{"compound": "Mg2CaSr", "space_group": "No. 123", "method": "r²SCAN", "abs. cross section per particle volume (small sphere in water, 400–700 nm) [μm²/μm³]": 36, "abs. cross section per particle volume (small sphere in water, 700–1350 nm) [μm²/μm³]": 8.9}
{"compound": "ZnRh3Y4", "space_group": "No. 123", "method": "r²SCAN", "abs. cross section per particle volume (small sphere in water, 400–700 nm) [μm²/μm³]": 23, "abs. cross section per particle volume (small sphere in water, 700–1350 nm) [μm²/μm³]": 7.0}
{"compound": "Ga12Mg", "space_group": "No. 204", "method": "r²SCAN", "abs. cross section per particle volume (small sphere in water, 400–700 nm) [μm²/μm³]": 2.9, "abs. cross section per particle volume (small sphere in water, 700–1350 nm) [μm²/μm³]": 0.69}
{"compound": "IrRu2W", "space_group": "No. 38", "method": "r²SCAN", "abs. cross section per particle volume (small sphere in water, 400–700 nm) [μm²/μm³]": 5.9, "abs. cross section per particle volume (small sphere in water, 700–1350 nm) [μm²/μm³]": 3.3}
{"compound": "BiPdRh", "space_group": "No. 129", "method": "r²SCAN", "abs. cross section per particle volume (small sphere in water, 400–700 nm) [μm²/μm³]": 16, "abs. cross section per particle volume (small sphere in water, 700–1350 nm) [μm²/μm³]": 3.1}
{"compound": "Mg2HfPt9", "space_group": "P4/mmm", "method": "r²SCAN", "abs. cross section per particle volume (small sphere in water, 400–700 nm) [μm²/μm³]": 9.6, "abs. cross section per particle volume (small sphere in water, 700–1350 nm) [μm²/μm³]": 5.1}
{"compound": "Ga3Ag6Ba2", "space_group": "No. 189", "method": "r²SCAN", "abs. cross section per particle volume (small sphere in water, 400–700 nm) [μm²/μm³]": 24, "abs. cross section per particle volume (small sphere in water, 700–1350 nm) [μm²/μm³]": 5.6}
{"compound": "CaEu2AsBr3", "space_group": "P4/mmm", "method": "r2SCAN+rVV10", "abs. cross section per particle volume (small sphere in water, 400–700 nm) [μm²/μm³]": 8.9, "abs. cross section per particle volume (small sphere in water, 700–1350 nm) [μm²/μm³]": 3.4}
{"compound": "Sc2HfTiN4", "space_group": "P2/m", "method": "r²SCAN", "abs. cross section per particle volume (small sphere in water, 400–700 nm) [μm²/μm³]": 32, "abs. cross section per particle volume (small sphere in water, 700–1350 nm) [μm²/μm³]": 11}
{"compound": "ZnNi9Co2", "space_group": "No. 123", "method": "r²SCAN", "abs. cross section per particle volume (small sphere in water, 400–700 nm) [μm²/μm³]": 13, "abs. cross section per particle volume (small sphere in water, 700–1350 nm) [μm²/μm³]": 3.3}
{"compound": "Ti4PtS8", "space_group": "No. 12", "method": "r²SCAN", "abs. cross section per particle volume (small sphere in water, 400–700 nm) [μm²/μm³]": 16, "abs. cross section per particle volume (small sphere in water, 700–1350 nm) [μm²/μm³]": 8.4}
{"compound": "Bi2Y4AsS", "space_group": "No. 10", "method": "r2SCAN+rVV10", "abs. cross section per particle volume (small sphere in water, 400–700 nm) [μm²/μm³]": 11, "abs. cross section per particle volume (small sphere in water, 700–1350 nm) [μm²/μm³]": 6.5}
{"compound": "WNbTa", "space_group": "No. 42", "method": "r²SCAN", "abs. cross section per particle volume (small sphere in water, 400–700 nm) [μm²/μm³]": 13, "abs. cross section per particle volume (small sphere in water, 700–1350 nm) [μm²/μm³]": 4.9}
{"compound": "Ru2TaSc", "space_group": "No. 123", "method": "r²SCAN", "abs. cross section per particle volume (small sphere in water, 400–700 nm) [μm²/μm³]": 9.0, "abs. cross section per particle volume (small sphere in water, 700–1350 nm) [μm²/μm³]": 4.3}
{"compound": "PbCuHo", "space_group": "No. 186", "method": "r²SCAN", "abs. cross section per particle volume (small sphere in water, 400–700 nm) [μm²/μm³]": 12, "abs. cross section per particle volume (small sphere in water, 700–1350 nm) [μm²/μm³]": 2.6}
{"compound": "AgCu2Pd5La2", "space_group": "No. 127", "method": "r²SCAN", "abs. cross section per particle volume (small sphere in water, 400–700 nm) [μm²/μm³]": 14, "abs. cross section per particle volume (small sphere in water, 700–1350 nm) [μm²/μm³]": 5.3}